First-principles data

* amorphous oxide of In and Zn in the atomic ratio 1:3, In atom (with a share of the trapped electrons; neighbours O at 2.14, 2.18, 2.26 and 2.41 Å; nearest metal In at 2.93 Å; 2.09 Å from the defect) at an O vacancy (charge 0; the missing O was bonded to 2 In and 1 Zn; nearest metals In at 2.0 Å, In at 2.1 Å, Zn at 2.6 Å, Zn at 2.8 Å and Zn at 3.4 Å): HSE06 ΔSCF on r²SCAN geometries (remark: not checked against measurements; a learned potential made the glass; it may ionize in a larger cell) In 3d binding energy relative to the average for indium in the defect-free film -0.62 eV
* amorphous oxide of In and Zn in the atomic ratio 1:1, In atom (with a share of the trapped electrons; neighbours O at 2.12, 2.19 and 2.29 Å; nearest metal Zn at 2.90 Å; 3.8 Å from the defect) at interstitial H (charge -1; as a hydroxyl; nearest metals Zn at 2.3 Å, Zn at 2.5 Å, In at 2.8 Å, Zn at 3.3 Å and In at 3.3 Å): HSE06 ΔSCF on r²SCAN geometries (remark: not checked against measurements; a learned potential made the glass; it may ionize in a larger cell; metals trap two of the electrons, and in HSE06 such forms are almost never as stable as charge +1; without the cell's charged background, about 0.2 eV higher per unit of positive charge) In 3d binding energy relative to the average for indium in the defect-free film -1.18 eV
* amorphous 4:1:1 indium-gallium-zinc oxide, In atom (with a share of the trapped electrons; neighbours O at 2.10, 2.12, 2.17 and 2.63 Å; nearest metal In at 2.95 Å; 3.96 Å from the defect) at interstitial H (charge -1; as a hydroxyl; nearest metals In at 2.5 Å, In at 2.7 Å, In at 2.8 Å, In at 3.2 Å and In at 3.3 Å): HSE06 ΔSCF on r²SCAN geometries (remark: not checked against measurements; a learned potential made the glass; metals trap two of the electrons, and in HSE06 such forms are almost never as stable as charge +1; includes a lasting rearrangement of the glass; without the cell's charged background, about 0.2 eV higher per unit of positive charge) In 3d binding energy relative to the average for indium in the defect-free film -0.38 eV
* amorphous 1:3:2 indium-gallium-zinc oxide, In atom (neighbours O at 2.08, 2.09, 2.10, 2.13 and 2.22 Å; nearest metal Zn at 3.11 Å), defect-free, quenched sample 6: LAK ΔSCF on r²SCAN geometries (remark: not checked against measurements; a learned potential made the glass) In 3d binding energy relative to the average for indium in the defect-free film 0.01 eV
* amorphous In2O3, In atom (with a share of the trapped electrons; neighbours O at 2.21, 2.23, 2.26, 2.26 and 2.53 Å; nearest metal In at 3.12 Å; 1.76 Å from the defect) at an O vacancy (charge 0; the missing O was bonded to 4 In; nearest metals In at 1.8 Å, In at 1.9 Å, In at 2.2 Å, In at 2.9 Å and In at 3.5 Å): r²SCAN ΔSCF (remark: not checked against measurements; a learned potential made the glass; it may ionize in a larger cell) In 3d binding energy relative to the average for indium in the defect-free film -0.12 eV
* amorphous oxide of In and Zn in the atomic ratio 1:2, In atom (with a share of the trapped electrons; neighbours O at 2.13, 2.25 and 2.27 Å; nearest metal Zn at 3.07 Å; 2.42 Å from the defect) at interstitial H (charge -1; as a hydroxyl; nearest metals In at 2.4 Å, Zn at 2.5 Å, Zn at 2.5 Å, In at 2.6 Å and Zn at 3.4 Å): LAK ΔSCF on r²SCAN geometries (remark: not checked against measurements; a learned potential made the glass; it may ionize in a larger cell; metals trap two of the electrons, and in HSE06 such forms are almost never as stable as charge +1; without the cell's charged background, about 0.2 eV higher per unit of positive charge) In 3d binding energy relative to the average for indium in the defect-free film -0.42 eV
* amorphous 2:3:1 indium-gallium-zinc oxide, In atom (with a share of the trapped electrons; neighbours O at 2.12, 2.23, 2.36 and 2.37 Å; nearest metal Zn at 2.66 Å; 3.88 Å from the defect) at an O vacancy with one H 6.0 Å away (charge -1; as H on metal; the missing O was bonded to 1 In and 2 Ga; the metals nearest to the vacant site are In at 2.0 Å, Zn at 2.3 Å, Ga at 2.5 Å, Ga at 3.0 Å and In at 3.1 Å): r²SCAN ΔSCF (remark: not checked against measurements; a learned potential made the glass; it may ionize in a larger cell; metals trap two of the electrons, and in HSE06 such forms are almost never as stable as charge +1; without the cell's charged background, about 0.2 eV higher per unit of positive charge) In 3d binding energy relative to the average for indium in the defect-free film -0.34 eV
* amorphous In-Zn oxide (In:Zn = 5:1), In atom (neighbours O at 2.07, 2.13, 2.18 and 2.19 Å; H at 1.86 Å; nearest metal In at 3.18 Å; 1.86 Å from the defect) at an O vacancy holding two H (charge +2; as one H on metal and a hydroxyl; the missing O was bonded to 3 In; nearest metals In at 2.0 Å, In at 2.1 Å, In at 2.3 Å, Zn at 3.4 Å and In at 3.6 Å): r²SCAN ΔSCF (remark: not checked against measurements; a learned potential made the glass; without the cell's charged background, about 0.2 eV higher per unit of positive charge) In 3d binding energy relative to the average for indium in the defect-free film 0.52 eV
* amorphous 3:1:2 indium-gallium-zinc oxide, metal with a share of the trapped electrons at an O vacancy (charge 0): LAK ΔSCF on r²SCAN geometries (remark: not checked against measurements; a learned potential made the glass; some sites may ionize in a larger cell; some sites include a lasting rearrangement of the glass) In 3d core-level shift (CLS) averaged over the 11 sites with 5 O as bonded neighbours and referenced to the mean In binding energy in the defect-free film -0.32 eV
* amorphous oxide of In and Ga in the atomic ratio 3:1, In atom (neighbours O at 2.05, 2.15, 2.21, 2.25 and 2.32 Å; H at 1.94 Å; nearest metal In at 3.01 Å; 1.94 Å from the defect) at an O vacancy holding one H (charge +1; as H on metal; the missing O was bonded to 4 In; nearest metals In at 2.2 Å, In at 2.4 Å, In at 2.6 Å, In at 2.7 Å and Ga at 2.9 Å): HSE06 ΔSCF on r²SCAN geometries (remark: not checked against measurements; a learned potential made the glass; without the cell's charged background, about 0.2 eV higher per unit of positive charge) In 3d binding energy relative to the average for indium in the defect-free film -0.07 eV
* amorphous oxide of In and Ga in the atomic ratio 1:5, In atom (neighbours O at 2.15, 2.16, 2.16 and 2.23 Å; H at 1.68 Å; nearest metal Ga at 2.87 Å; 1.68 Å from the defect) at an O vacancy holding one H (charge -1; as H on metal; the missing O was bonded to 1 In and 2 Ga; nearest metals Ga at 1.4 Å, Ga at 1.6 Å, In at 2.4 Å, Ga at 2.9 Å and Ga at 3.4 Å): LAK ΔSCF on r²SCAN geometries (remark: not checked against measurements; a learned potential made the glass; metals trap two of the electrons, and in HSE06 such forms are almost never as stable as charge +1; without the cell's charged background, about 0.2 eV higher per unit of positive charge) In 3d binding energy relative to the average for indium in the defect-free film -0.38 eV
* amorphous In-Zn oxide (In:Zn = 2:1), In atom (with a share of the trapped electrons; neighbours O at 2.14, 2.16 and 2.16 Å; H at 2.01 Å; nearest metal Zn at 2.76 Å; 1.71 Å from the defect) at an O vacancy holding one H (charge -1; as H on metal; the missing O was bonded to 4 In; nearest metals In at 1.7 Å, In at 2.4 Å, In at 2.5 Å, In at 2.5 Å and Zn at 2.8 Å): HSE06 ΔSCF on r²SCAN geometries (remark: not checked against measurements; a learned potential made the glass; it may ionize in a larger cell; metals trap two of the electrons, and in HSE06 such forms are almost never as stable as charge +1; includes a lasting rearrangement of the glass; without the cell's charged background, about 0.2 eV higher per unit of positive charge) In 3d binding energy relative to the average for indium in the defect-free film -0.43 eV
* amorphous Al2O3 on an amorphous In3GaZn2O8 substrate, In atom (bonded to 4 O at 1.98 to 2.20 Å; 3.3 Å from the defect's centre; 6.7 Å into the amorphous In3GaZn2O8 from the other interface) at an O vacancy (charge 0; 6.8 Å into the amorphous In3GaZn2O8 from the interface) in a stack: PBEsol ΔSCF on HSE06 geometries (remark: atoms' shifts narrowly missed their lab check; one small model of the interface; includes a wider rearrangement of the stack; atoms move off their sites) XPS binding-energy shift of In 3d from the same atom's defect-free value 0.00 eV, In 3d initial-state shift referenced to the same atom without the defect 0.03 eV, In 3d ΔBE, final-state part (with defect minus without, same atom) -0.03 eV
* amorphous 5:1:6 indium-gallium-zinc oxide, In atom (with a share of the trapped electrons; neighbours O at 2.14, 2.19, 2.23 and 2.35 Å; nearest metal Zn at 2.53 Å; 2.51 Å from the defect) at interstitial H (charge -1; as a hydroxyl; nearest metals Zn at 2.3 Å, Zn at 2.4 Å, Zn at 2.5 Å, In at 2.5 Å and Zn at 2.8 Å): HSE06 ΔSCF on r²SCAN geometries (remark: not checked against measurements; a learned potential made the glass; it may ionize in a larger cell; metals trap two of the electrons, and in HSE06 such forms are almost never as stable as charge +1; without the cell's charged background, about 0.2 eV higher per unit of positive charge) In 3d binding energy relative to the average for indium in the defect-free film -0.46 eV
* amorphous oxide of In and Ga in the atomic ratio 2:1, In atom (neighbours O at 2.12, 2.14, 2.15, 2.20, 2.21 and 2.22 Å; nearest metal Ga at 3.15 Å; 2.69 Å from the defect) at interstitial H (charge +1; as a hydroxyl; nearest metals In at 2.5 Å, In at 2.7 Å, Ga at 2.7 Å, In at 2.7 Å and In at 2.9 Å): r²SCAN ΔSCF (remark: not checked against measurements; a learned potential made the glass; without the cell's charged background, about 0.2 eV higher per unit of positive charge) In 3d binding energy relative to the average for indium in the defect-free film 0.28 eV
* amorphous 2:1:3 indium-gallium-zinc oxide, In atom (neighbours O at 2.10, 2.16, 2.16, 2.45 and 2.47 Å; H at 1.83 Å; nearest metal Zn at 3.03 Å; 1.83 Å from the defect) at an O vacancy holding two H (charge 0; as two H on metals; the missing O was bonded to 4 In; nearest metals In at 2.2 Å, In at 2.3 Å, In at 2.4 Å, In at 2.8 Å and Zn at 3.0 Å): HSE06 ΔSCF on r²SCAN geometries (remark: not checked against measurements; a learned potential made the glass) In 3d binding energy relative to the average for indium in the defect-free film -0.13 eV
* amorphous 1:4:1 indium-gallium-zinc oxide, In atom (neighbours O at 2.08, 2.16, 2.20, 2.34 and 2.43 Å; H at 1.84 Å; nearest metal Ga at 3.19 Å; 1.84 Å from the defect) at an O vacancy holding one H (charge -1; as H on metal; the missing O was bonded to 1 In, 2 Ga and 1 Zn; nearest metals Zn at 2.1 Å, In at 2.2 Å, Ga at 2.2 Å, Ga at 2.8 Å and Zn at 3.1 Å): r²SCAN ΔSCF (remark: not checked against measurements; a learned potential made the glass; it may ionize in a larger cell; metals trap two of the electrons, and in HSE06 such forms are almost never as stable as charge +1; without the cell's charged background, about 0.2 eV higher per unit of positive charge) In 3d binding energy relative to the average for indium in the defect-free film -0.68 eV
* amorphous 10:1:1 indium-gallium-zinc oxide, In atom (neighbours O at 2.09, 2.11, 2.19, 2.25, 2.26 and 2.37 Å; nearest metal Zn at 3.05 Å; 3.0 Å from the defect) at interstitial H (charge +1; as a hydroxyl; nearest metals Zn at 2.5 Å, In at 2.8 Å, In at 2.9 Å, In at 2.9 Å and In at 3.0 Å): HSE06 ΔSCF on r²SCAN geometries (remark: not checked against measurements; a learned potential made the glass; without the cell's charged background, about 0.2 eV higher per unit of positive charge) In 3d binding energy relative to the average for indium in the defect-free film -0.06 eV
* amorphous 1:3:6 indium-gallium-zinc oxide, In atom (with a share of the trapped electrons; neighbours O at 2.15, 2.25, 2.27 and 2.55 Å; nearest metal Zn at 2.73 Å; 1.64 Å from the defect) at an O vacancy with one H 3.6 Å away (charge -1; as H on metal; the missing O was bonded to 4 Zn; the metals nearest to the vacant site are Zn at 1.6 Å, In at 1.6 Å, Zn at 1.9 Å, Zn at 3.3 Å and Zn at 3.5 Å): HSE06 ΔSCF on r²SCAN geometries (remark: not checked against measurements; a learned potential made the glass; metals trap two of the electrons, and in HSE06 such forms are almost never as stable as charge +1; without the cell's charged background, about 0.2 eV higher per unit of positive charge) In 3d binding energy relative to the average for indium in the defect-free film -0.22 eV
* amorphous 3:2:1 indium-gallium-zinc oxide, In atom (with a share of the trapped electrons; neighbours O at 2.19, 2.25, 2.27 and 2.27 Å; nearest metal In at 2.98 Å; 2.76 Å from the defect) at interstitial H (charge -1; as a hydroxyl; nearest metals Ga at 2.5 Å, Ga at 2.6 Å, Ga at 2.6 Å, In at 2.8 Å and In at 2.8 Å): r²SCAN ΔSCF (remark: not checked against measurements; a learned potential made the glass; it may ionize in a larger cell; metals trap two of the electrons, and in HSE06 such forms are almost never as stable as charge +1; includes a lasting rearrangement of the glass; without the cell's charged background, about 0.2 eV higher per unit of positive charge) In 3d binding energy relative to the average for indium in the defect-free film -0.26 eV
* cubic indium phosphide (F-43m), In on the P site, charge +4, atom: In with 3 P at 2.87 to 2.88 Å and 6 In at 3.07 to 3.57 Å, part of the defect: HSE06 ΔSCF on r²SCAN geometries (remark: such values missed their lab check, which had only other elements; one k-point can split like atoms by about 0.3 eV) In 3d core-level shift relative to the perfect crystal 1.77 eV
* amorphous oxide of In and Ga in the atomic ratio 1:2, In atom (neighbours O at 2.04, 2.07, 2.13, 2.23, 2.33 and 2.59 Å; nearest metal Ga at 3.15 Å; 2.71 Å from the defect) at interstitial H (charge +1; as a hydroxyl; nearest metals Ga at 2.5 Å, Ga at 2.7 Å, Ga at 2.7 Å, In at 2.7 Å and Ga at 3.3 Å): HSE06 ΔSCF on r²SCAN geometries (remark: not checked against measurements; a learned potential made the glass; without the cell's charged background, about 0.2 eV higher per unit of positive charge) In 3d binding energy relative to the average for indium in the defect-free film 0.01 eV
* a-InGaZnO4 at a low density of 4.75 g/cm³, In atom (with a share of the trapped electrons; neighbours O at 2.11, 2.13 and 2.13 Å; nearest metal Ga at 2.63 Å; 1.46 Å from the defect) at an O vacancy (charge 0; the missing O was bonded to 2 In and 1 Ga; nearest metals In at 1.5 Å, Ga at 1.7 Å, Zn at 2.5 Å, In at 2.7 Å and Ga at 3.0 Å): LAK ΔSCF on r²SCAN geometries (remark: not checked against measurements; a learned potential made the glass; includes a lasting rearrangement of the glass) In 3d binding energy relative to the average for indium in the defect-free film -0.02 eV
* amorphous In-Ga-Zn oxide (In:Ga:Zn = 3:1:1), In atom (neighbours O at 2.09, 2.11, 2.12, 2.16, 2.19 and 2.29 Å; nearest metal Zn at 3.25 Å; 2.58 Å from the defect) at interstitial H (charge +1; as a hydroxyl; nearest metals In at 2.6 Å, In at 2.6 Å, In at 2.6 Å, Ga at 2.7 Å and In at 2.8 Å): HSE06 ΔSCF on r²SCAN geometries (remark: not checked against measurements; a learned potential made the glass; includes a lasting rearrangement of the glass; without the cell's charged background, about 0.2 eV higher per unit of positive charge) In 3d binding energy relative to the average for indium in the defect-free film 0.05 eV
* amorphous oxide of In and Ga in the atomic ratio 1:1, In atom (neighbours O at 2.02, 2.08, 2.23 and 2.24 Å; H at 1.79 Å; nearest metal Ga at 2.89 Å; 1.79 Å from the defect) at an O vacancy holding two H (charge +2; as one H on metal and a hydroxyl; the missing O was bonded to 3 In and 1 Ga; nearest metals In at 2.0 Å, In at 2.2 Å, Ga at 2.4 Å, In at 2.8 Å and In at 3.8 Å): r²SCAN ΔSCF (remark: not checked against measurements; a learned potential made the glass; without the cell's charged background, about 0.2 eV higher per unit of positive charge) In 3d binding energy relative to the average for indium in the defect-free film 0.26 eV
* amorphous 1:1:4 indium-gallium-zinc oxide, metal atom (of those within 4 Å) whose 1s level changes most at interstitial H (charge +1): HSE06 ΔSCF on r²SCAN geometries (remark: not checked against measurements; a learned potential made the glass; without the cell's charged background, about 0.2 eV higher per unit of positive charge; most sites include a lasting rearrangement of the glass) ΔE_B(In 3d) relative to the In average in the defect-free film (mean of 5 sites where the atom is In) 0.41 eV, lowest shift in In 3d core-electron binding energy (ΔCEBE) among 5 indium sites, measured from the indium mean in the defect-free film 0.11 eV, XPS binding-energy shift of In 3d from the indium average in the defect-free film (highest value among 5 sites where the probed atom is In) 0.76 eV
* amorphous 5:1:3 indium-gallium-zinc oxide, In atom (with a share of the trapped electrons; neighbours O at 2.12, 2.14, 2.31 and 2.56 Å; nearest metal In at 2.83 Å; 1.66 Å from the defect) at an O vacancy holding one H (charge -1; as H on metal; the missing O was bonded to 2 In and 2 Zn; nearest metals In at 1.7 Å, In at 2.0 Å, Zn at 2.3 Å, Zn at 2.9 Å and Ga at 3.6 Å): LAK ΔSCF on r²SCAN geometries (remark: not checked against measurements; a learned potential made the glass; it may ionize in a larger cell; metals trap two of the electrons, and in HSE06 such forms are almost never as stable as charge +1; without the cell's charged background, about 0.2 eV higher per unit of positive charge) In 3d binding energy relative to the average for indium in the defect-free film -0.15 eV
* β-gallium oxide, In–Sn defect pair (In_{Ga}–Sn_{Ga}), charge +1, on the Ga site with 6 O at 1.94 to 2.07 Å, atom: In with 6 O at 2.06 to 2.23 Å, part of the defect: HSE06 ΔSCF on r²SCAN geometries (remark: such values missed their lab check, which had only other elements) In 3d BE shift referenced to the indium-on-gallium defect with charge 0 0.47 eV
* amorphous Al2O3 on an amorphous InGaZn4O7 substrate, In atom (bonded to 5 O at 2.05 to 2.15 Å; 2.3 Å from the defect's centre; 2.1 Å into the amorphous InGaZn4O7 from the interface) at an O vacancy (charge +2; 1.4 Å into the amorphous InGaZn4O7 from the interface) in a stack: HSE06 ΔSCF (remark: atoms' shifts narrowly missed their lab check; one small model of the interface) XPS binding-energy shift of In 3d from the same atom's defect-free value 0.73 eV
* amorphous HfO2 on amorphous In3GaZn2O8, In atom (bonded to 5 O at 2.05 to 2.32 Å and 1 H at 2.13 Å; bonded to the added H; 3.3 Å into the amorphous In3GaZn2O8 from the interface) at an O vacancy with added 2 H (charge +2; 1.3 Å into the amorphous In3GaZn2O8 from the interface) in a stack: r²SCAN ΔSCF on HSE06 geometries (remark: atoms' shifts narrowly missed their lab check; one small model of the interface) In 3d XPS peak shift toward higher binding energy from the average position inside the amorphous In3GaZn2O8 before the defect is introduced 0.52 eV
* amorphous SiO2 on amorphous InGaZnO4 (model 2), In atom (bonded to 1 N at 2.07 Å and 4 O at 2.12 to 2.21 Å; bonded to the added N; 1.2 Å into the amorphous InGaZnO4 from the interface) at an O vacancy with 2 N in place of 2 O beside it (charge 0; 2.6 Å into the amorphous InGaZnO4 from the interface) in a stack: r²SCAN ΔSCF on HSE06 geometries (remark: atoms' shifts narrowly missed their lab check; one small model of the interface; includes a wider rearrangement of the stack; atoms move off their sites) In 3d XPS peak shift toward higher binding energy from the average position inside the amorphous InGaZnO4 before the defect is introduced -0.15 eV
* amorphous oxide of In and Zn in the atomic ratio 1:5, metal with a share of the trapped electrons at an O vacancy (charge 0): LAK ΔSCF on r²SCAN geometries (remark: not checked against measurements; a learned potential made the glass; some sites may ionize in a larger cell; some sites include a lasting rearrangement of the glass) ΔE_B(In 3d) relative to the In average in the defect-free film (mean of 11 sites where the atom is In) -0.29 eV, lowest shift in In 3d core-electron binding energy (ΔCEBE) among 11 indium sites, measured from the indium mean in the defect-free film -1.03 eV, XPS binding-energy shift of In 3d from the indium average in the defect-free film (highest value among 11 sites where the probed atom is In) 0.05 eV, 1-sigma scatter of the In 3d core-electron binding energy shift (ΔCEBE) across 11 sites where the atom concerned is indium 0.30 eV, In 3d core-level shift (CLS) averaged over the 5 sites with 3 O as bonded neighbours and referenced to the mean In binding energy in the defect-free film -0.15 eV, In 3d core-level shift (CLS) averaged over the 5 sites with 4 O as bonded neighbours and referenced to the mean In binding energy in the defect-free film -0.42 eV